Simulation summary

Calculations on tetragonal cesium lithium palladium hydride CsLiPdH2 (I4mm, tetragonal) with HISS yield a calculated energy band gap of 0.64 eV.